| crystal | symmetry | theory | result |
|---|---|---|---|
| Sr2Au6Sn3 | P-62m | r2SCAN | real dielectric function ε_1(633 nm) -6.8; ε″(633 nm) 18 |
| orthorhombic TlHgCl3 | Pnma | r2SCAN+rVV10 | average Bader charge of Tl 0.77 e; average Bader charge of Hg 0.92 e; average Bader charge of Cl -0.57 e |
| cubic Zn7Ga | Fm-3m | r2SCAN | imaginary part of the interband dielectric function at 0.5 eV 141; imaginary part of the interband dielectric function at 0.75 eV 40; imaginary part of the interband dielectric function at 1 eV 17; imaginary part of the interband dielectric function at 1.25 eV 8.9; imaginary part of the interband dielectric function at 1.5 eV 5.4; imaginary part of the interband dielectric function at 2 eV 3.9 |
| hexagonal UMo13P9 | P-6m2 | r2SCAN | minimum molybdenum–phosphorus bond distance d_min 2.38 angstrom; minimum uranium–phosphorus bond distance d_min 2.92 angstrom |
| orthorhombic ScTiSi2 | Amm2 | r2SCAN | formation energy -0.78 eV atom⁻¹ |
| Sr2FeIr2 | Immm | r2SCAN | magnetization 0.039 T; spin polarization at E_F -11 % |
| rhombohedral CmIrH6 | R-3m | r2SCAN | cell volume per atom 8.8 Å^3/atom |
| monoclinic BiGaAl2Se6 | C2/c | r2SCAN+rVV10 | average Bader charge of Bi 1.16 e; average Bader charge of Ga 1.06 e; average Bader charge of Al 2.22 e; average Bader charge of Se -1.11 e |